Calculated properties

Crystal; Case; Theory; Remark; Proportion of the CBM wavefunction residing on Ta [%]; Conduction band edge spin splitting (minority minus majority) [eV]
Ta-substituted InGaZnO4 (R3m, 25% of the In sublattice, 3.1×10²¹ cm⁻³); Ga/Zn layer-ordered crystal, periodic neutral dopants, pristine r2SCAN cell, no SOC; r2SCAN; "not checked against measurements; its carriers are neither clearly free nor bound"; 4.7; 0.091